DFT results

PBEsol+U run on Ni2GeO4 (nickel germanate) (space group #227), +1.5% uniaxial strain along [110] finished: largest local magnetic moment (spin contribution) = 1.731 Bohr magnetons; vs experiment: unstrained Ni2GeO4 (spinel, Fd-3m): ordered moment = 2.2 μB (for Ni, neutron diffraction)
HSEsol run on H6MnRb3 (space group #225) finished: largest local magnetic moment (spin contribution) = 2.265 Bohr magnetons
HSE06 run on ClI5Mn2 (space group #38) finished: largest local magnetic moment (spin contribution) = 4.259 Bohr magnetons
GGA-PBEsol run on cubic perovskite TlNiF3 (space group Pm-3m), +2% biaxial strain in the (110) plane finished: largest local magnetic moment (spin contribution) = 1.562 Bohr magnetons, E_strained − E_unstrained = 4.567 meV per atom, mean in-plane stress (negative in compression) = 2.687 GPa
HSE06 run on CrN3Ti2 (space group #139), -2.25% biaxial strain in the (001) plane, other dimensions held finished: largest local magnetic moment (spin contribution) = 2.357 Bohr magnetons
r²SCAN run on CaO7Pr2Sc2 (space group #139) finished: largest local magnetic moment (spin contribution) = 1.819 Bohr magnetons
r2SCAN+rVV10 run on F3NiO (space group #12), -2.4% uniaxial strain along [010], other dimensions held finished: largest local magnetic moment (spin contribution) = 2.042 Bohr magnetons, uniaxial stress (tension positive) = -3.151 GPa
GGA-PBEsol run on FeLa3O6 (space group #36) finished: largest local magnetic moment (spin contribution) = 3.740 Bohr magnetons, median energy of optical transitions = 7.476 eV
r2SCAN+D3(BJ) run on Re3S3SeTe2 (space group Cm) finished: largest local magnetic moment (spin contribution) = 0.598 Bohr magnetons
DD-r2SCANH run on AgGdOTe (space group #129) finished: largest local magnetic moment (spin contribution) = 6.943 Bohr magnetons
optB86b-vdW run on Ag2F6Mn (space group #12) finished: largest local magnetic moment (spin contribution) = 2.753 Bohr magnetons
HSE12s run on F6MgMo (space group #163), +1.6% biaxial strain in the (0001) plane, other dimensions held finished: largest local magnetic moment (spin contribution) = 1.318 Bohr magnetons